r2SCAN run on SrCu2Ga8 (I4/mmm) finished: formation enthalpy = -0.26 eV/atom
r2SCAN run on SrPo3 (C2/m) finished: calculated density = 7.00 g/cc, energy relative to the most stable decomposition products = 120 meV/atom, total DOS at the Fermi energy = 0.09 per eV per atom